{"formula": "[Ru(C2H6NO)(H2O)4]²⁺(aq)", "case": "octahedral, doublet, ligand bound by 1 alcohol O and 1 amine N; ligand, in any protonation state: ethanolamine", "xc": "ωB97M-V/SMD//B3LYP-D4 with no outer waters", "Ru partial atomic charge (IAO) [e]": 1.27, "intrinsic atomic orbital charge on the ethanolamine ligand [e]": -0.08, "average H2O ligand charge (IAO) [e]": 0.20, "most positive H atomic charge (IAO) [e]": 0.449, "Ru spin population": 0.83}
{"formula": "slab model of the orthorhombic Pca21 HfO2 (001) surface (free-standing, 8 cation layers)", "case": "c-axis polarization, per 26 Å² cell: 1 extra F⁻ on the positive side, 1 F in place of O on the negative side", "xc": "r2SCAN+rVV10", "remark": "not checked against measurements", "cation sublattice layer spacing L7–L8 (L1 at the positive face of the polarization P) [Å]": 2.494}
{"formula": "SiH4* → SiH3* + H* on Rh(111) precovered with 7.0 Cl/nm²", "case": "A = 1.01 nm²", "xc": "r2SCAN+rVV10//rev-vdW-DF2", "remark": "not checked against measurements; an adsorbed state may be short-lived; it may split as it lands; the slab's lower magnetic state isn't used", "reaction energy at infinite separation of the adsorbed species [eV]": -0.21}
{"formula": "trisilylamine adsorbed on bare Ru(0001)", "case": "coverage 0.99 per nm², reacted: split into Si3NH6 (on Ru) and 3 × H (on Ru), 3 Si-H bonds opened", "xc": "r2SCAN+rVV10", "shortest Si_ads–Ru_surf bond distance [Å]": 2.35, "shortest N_ads–Ru_surf bond distance [Å]": 2.20, "shortest H_ads–Ru_surf bond distance [Å]": 1.71}
{"formula": "theta-alumina", "case": "V_{Al}-N_{O} associate, charge-state-specific ground-state geometry", "xc": "DD-r2SCAN", "remark": "not checked against measurements", "defect relaxation volume for q = 0 [Å^3]": 2.5}
{"formula": "hexagonal lanthanum oxide", "case": "Pb_{La} center", "xc": "DD-RSH-CAM", "remark": "this method missed its lab check", "maximum stable charge state, q_max [e]": 1, "lowest stable charge state q [e]": -1}
{"formula": "amorphous phase of In-Ga-Zn-O with 1:3:6 cation stoichiometry", "case": "O atom (bonded to 2 Ga and 1 Zn; 2.89 Å from the defect) at interstitial H (charge +1; as a hydroxyl; nearest metals Ga at 2.4 Å, Zn at 2.6 Å, Zn at 2.7 Å, Zn at 2.8 Å and Ga at 3.2 Å)", "xc": "LAK on r2SCAN geometries", "remark": "such values missed their lab check; a learned potential made the glass", "¹⁷O quadrupole coupling C_Q (eQV_zz/h) [MHz]": 4.90}
{"formula": "non-crystalline SiOₓ of composition x = 1.75 (Si40O70 cell)", "case": "reaction Si-Si + HF → Si-F + H-Si of one molecule with one Si-Si bond, at one 2.32 Å bond picked as typical, with the attacked Si bonded to 3 O and 1 Si, and the leaving Si to 2 O and 2 Si at angles of 106°, 106° and 117° to the bond, with the molecule beside it, before it reacts", "xc": "r2SCAN+rVV10", "remark": "the glass is a bond-switching model", "internuclear distance r(Si–Si), attacked atom to leaving atom [Å]": 2.32, "Si···F separation of the attacked centre and the guest molecule's F [Å]": 2.82, "distance between the F of the molecule and the transferred H [Å]": 0.96, "distance between the leaving Si and the transferred H [Å]": 4.36}
{"formula": "surface reaction Co(CO)(NO)_ads → Co(NO)_ads + CO_ads at the Al/Co-terminated (110) surface of CoAl", "xc": "rev-vdW-DF2", "remark": "this method puts whole depositions too far uphill", "reaction energy at infinite separation of the adsorbed species [eV]": 0.00}
{"formula": "MoC", "sg": "P-6m2", "case": "dissolved Cu, rich limits set by the pure elements or spontaneous vacancies, ignoring other compounds", "xc": "RPBE on r2SCAN geometries", "remark": "not checked against measurements", "Q_int (equilibrium, Mo-rich, from the most stable site) [eV]": 4.46, "Q_int (equilibrium, C-rich, from the most stable site) [eV]": 4.83}
{"formula": "the gas-phase dissociative ionization e⁻ + V(OH) → V⁺ + OH + 2 e⁻", "xc": "ωB97M-V//ωB97X-D3(BJ)", "remark": "not checked against measurements", "thermodynamic threshold energy at 0 K [eV]": 10.92}
{"formula": "AlMe3 adsorbed on Si0.5Ge0.5(100), with OH on each dimer's Si and H on its Ge, on alternate sides of the row", "case": "non-dissociative adsorption, θ = 0.82 nm⁻²", "xc": "RPBE-D3//r2SCAN+rVV10", "remark": "not checked against measurements; one random arrangement of the alloy; at best metastable, as a reacted form is lower in r2SCAN+rVV10", "E(adsorbate/surface) − E(surface) − ½E(Al2Me6) [eV]": -0.76}